Simulation summary

Task: estimate the r2SCAN with spin–orbit coupling result for triclinic KAuI₆ (space group P-1).
Answer: spin splitting of the valence band 0.00 meV, linear-in-k valence-band spin-splitting parameter 0.00 eV Å, SOC-induced conduction-band spin splitting 0.00 meV and SOC-induced spin-splitting parameter α (conduction band) 0.00 eV Å

Task: estimate the r2SCAN with spin–orbit coupling result for Sr2CaBr6 (space group P42/mnm).
Answer: spin splitting of the valence band 0.00 meV, linear-in-k valence-band spin-splitting parameter 0.00 eV Å, SOC-induced conduction-band spin splitting 0.00 meV and SOC-induced spin-splitting parameter α (conduction band) 0.00 eV Å